Computed values

compound & space group & case & method & result \\
\hline
ZrCoPt$_{2}$ & No. 123 & neutral missing cobalt atom, periodic cell with 32 atoms & DFT-r2SCAN & electronic density of states near the Fermi level (within about 0.4 eV) 0.398 states/eV per atom; electron spin polarization in an energy window around E$_{F}$ -53.49 %; total spin magnetic moment of the cell 6.252 μB; largest local magnetic moment (spin contribution) 1.433 μB \\
Zr3TaMn8 & Cm & - & DFT-HSE06 & electronic density of states near the Fermi level (within about 0.4 eV) 0.375 states/eV per atom; electron spin polarization in an energy window around E$_{F}$ -5.56 %; largest local magnetic moment (spin contribution) 3.331 μB \\
Pd$_{12}$AuIn$_{3}$ & No. 123 & lead substituting for indium (site 2 of 2), 1 out of 6 & DFT-r2SCAN & electronic density of states near the Fermi level (within about 0.4 eV) 0.742 states/eV per atom \\
PdAu$_{12}$Ag$_{3}$ & No. 123 & - & TM & electronic density of states near the Fermi level (within about 0.4 eV) 0.315 states/eV per atom \\
CaLaPdCu & No. 38 & yttrium substituting for lanthanum, 1 out of 6 & r2SCAN+SOC & electronic density of states near the Fermi level (within about 0.4 eV) 0.634 states/eV per atom \\
TaNiP & No. 62 & - & HISS & electronic density of states near the Fermi level (within about 0.4 eV) 0.176 states/eV per atom \\
Y$_{6}$AsSb$_{5}$ & No. 12 & - & TM & electronic density of states near the Fermi level (within about 0.4 eV) 0.160 states/eV per atom \\
LaAg$_{3}$Zn$_{2}$ & No. 194 & zirconium substituting for lanthanum, 1 out of 6 & DFT-r2SCAN & electronic density of states near the Fermi level (within about 0.4 eV) 0.444 states/eV per atom \\
infinite-layer CaCuO$_{2}$ & - & cadmium substituting for copper, dopant: Cd, 25% & DFT (LDA) & electronic density of states near the Fermi level (within about 0.4 eV) 0.141 states/eV per atom \\
TaNb3Ru6 & Amm2 & - & DFT-PBEsol & electronic density of states near the Fermi level (within about 0.4 eV) 0.740 states/eV per atom; excess enthalpy over a mechanical mixture of I4/mmm Ta$_{2}$Ru$_{3}$ and I4/mmm Nb$_{2}$Ru$_{3}$ -0.126 meV/atom \\
FeAl$_{3}$Si$_{2}$ & No. 60 & gallium substituting for silicon, 1 out of 8 & DFT-r2SCAN & electronic density of states near the Fermi level (within about 0.4 eV) 0.247 states/eV per atom \\
WRh$_{5}$ & No. 38 & - & BEEF-vdW & electronic density of states near the Fermi level (within about 0.4 eV) 1.077 states/eV per atom \\
Nb2MoCu & P4/mmm & neutral Nb-on-Cu antisite, 32-atom cell & r2SCAN+D3(BJ)-ATM & electronic density of states near the Fermi level (within about 0.4 eV) 0.734 states/eV per atom \\
Ti$_{10}$Al$_{3}$Sb$_{3}$ & No. 189 & neutral argon in an interstitial position, periodic cell with 32 atoms & DFT-HSE06 & electronic density of states near the Fermi level (within about 0.4 eV) 0.459 states/eV per atom \\
IrPdZnSn & No. 119 & neutral zinc antisite on the iridium site, periodic cell with 32 atoms & DFT (LDA) & electronic density of states near the Fermi level (within about 0.4 eV) 0.429 states/eV per atom \\
RuPtNiAl$_{3}$ & No. 99 & neutral missing platinum atom, periodic cell with 24 atoms & DFT-r2SCAN & electronic density of states near the Fermi level (within about 0.4 eV) 0.353 states/eV per atom \\